First-principles data

Task: estimate the DFT (LDA) result for cubic ordered Mg0.25Cd0.75O (Pm-3m) (remark: doubtful: it includes the strain energy of another functional's geometry).
Answer: mixing energy relative to MgO and CdO in the Fm-3m structure 86.45 meV atom⁻¹